Crystal & Case & Functional & Remark & Result \\
\hline
F-covered TiN(111) with all sites of the next N plane occupied by F & reaction F* + MoO2Cl2 → MoO2FCl2* (bound by one of its O in the place of that F), 0.93 nm² supercell & rev-vdW-DF2//r2SCAN+rVV10 & r2SCAN+rVV10 missed its lab check on barriers; a higher saddle may lie on the way; the saddle may be that of another motion & transition-state energy (relative to the separated reactants) -0.06 eV \\
bare ruthenium(0001) & reaction Hf(NMe2)4 → C8H23HfN4* + H* (by C-H scission; Hf(NMe2)4 = tetrakis(dimethylamido)hafnium) at a full inhibitor layer of diethyl disulfide (bound by Et2S2 → 2 C2H5S*; 2.5 per nm²), 1.57 nm² supercell & optB88-vdW//r2SCAN+rVV10 & not checked against measurements; the inhibitors move aside, over an unknown barrier & transition-state energy (relative to the separated reactants) 0.36 eV; activation barrier (from the adsorbed state) 1.24 eV; shift of the transition-state energy by the inhibitor (inhibited less uninhibited surface, each at its best site) 3.08 eV; reaction energy (from the separated reactants to the adsorbed products) 0.15 eV \\
bare tungsten(110) & reaction MoCl5 → MoCl4* + Cl* at a full inhibitor layer of FC6H4NH2 (bound by FC6H4NH2 → C6H5NF* + ½ H2; 2.7 per nm²), less one molecule per cell,, 1.48 nm² supercell & r2SCAN+rVV10 & not checked against measurements; the inhibitors move aside, over an unknown barrier & transition-state energy (relative to the separated reactants) -4.93 eV; activation barrier (from the adsorbed state) 0.29 eV; shift of the transition-state energy by the inhibitor (inhibited less uninhibited surface, each at its best site) 1.83 eV; reaction energy (from the separated reactants to the adsorbed products) -6.26 eV \\
bare copper(111) & reaction TiBr4 → TiBr3* + Br* at a full inhibitor layer of aniline (bound by aniline → C6H6N* + ½ H2; 5.4 per nm²), 1.48 nm² supercell & r2SCAN+rVV10 & not checked against measurements; a surface atom is drawn up, over an unknown barrier; the inhibitors move aside, over an unknown barrier; the top may be a constrained point on the way into the layer; the top of the way in, as none of the reaction's own was located & transition-state energy (relative to the separated reactants) 2.35 eV; shift of the transition-state energy by the inhibitor (inhibited less uninhibited surface, each at its best site) 4.19 eV \\
amorphous SiO2 with 4.1 F per nm² & reaction F* + Hf(MeCp)2Me(OMe) → Me* + Hf(MeCp)2F(OMe) (Hf(MeCp)2Me(OMe) = methoxo(methyl)bis(methylcyclopentadienyl)hafnium), 1.45 nm² cell & optB88-vdW//r2SCAN+rVV10 & r2SCAN+rVV10 missed its lab check on barriers; a lower path may exist; one patch of a glass that a learned potential made; the slab has a lower form & transition-state energy (relative to the separated reactants) 0.07 eV \\
non-crystalline HfO$_{2}$ with 6.7 surface OH groups per square nanometer & reaction [C2H4S2]H* + Hf(NMe2)4 → [C2H4S2]Hf(NMe2)3* + HNMe2 (Hf(NMe2)4 = tetrakis(dimethylamido)hafnium) at a full inhibitor layer of 1,2-ethanedithiol (bound by ethanedithiol + OH* → C2H5S2* + H2O; 3.3 per nm²), less one molecule per cell,, 1.19 nm² supercell & r2SCAN+rVV10 & not checked against measurements; one patch of a glass that a learned potential made & transition-state energy (relative to the separated reactants) -0.76 eV; reaction energy (from the separated reactants to the adsorbed products) -1.47 eV; reaction energy (from the separated reactants to the separated products) -0.79 eV \\